compound; space group; system; theory; remark; result
Ge(OH)3-SiH3 + OH⁻ + N(CH3)4⁺ reaction (aqueous, Ge-Si cleavage, SiGe cluster model); -; associative reaction path, 1 M etchant as a preformed complex, 3 added explicit waters; LC-ωPBE-D3(BJ)/SMD//B3LYP-D4; this method missed its lab check; "Gibbs free energy of the reactant complex relative to the separated reactants at 25 °C -7.4 kJ mol⁻¹; Gibbs free energy change at 25 °C from the separated reactants to transition state 1 (Ge-O bond-forming step) 27.6 kJ mol⁻¹; Gibbs energy change from the separated reactants to the first intermediate (adduct) at 25 °C 6.6 kJ mol⁻¹; ΔG of TS2 vs. separated reactants (Ge–Si cleavage, 25 °C) 87.1 kJ mol⁻¹; G_rel of intermediate 2 after bond scission and attachment of a new group to the center (25 °C, reference: separated reactants) 81.6 kJ mol⁻¹; Gibbs free energy of TS3 (H transfer) relative to the separated reactants at 25 °C 83.0 kJ mol⁻¹"
tetragonal ordered Mg0.5Zn0.5Se; #115; Sb_Se, chemically ordered alloy; DD-RSH-CAM; -; "d_min(Sb–Se), q = +3 2.58 angstrom; Sb off-site displacement, q = +3 1.72 angstrom; d_min(Sb–Zn), q = +1 2.65 angstrom; Sb off-site displacement, q = +1 0.62 angstrom; d_min(Sb–Zn), q = 0 2.59 angstrom; Sb off-site displacement, q = 0 0.12 angstrom"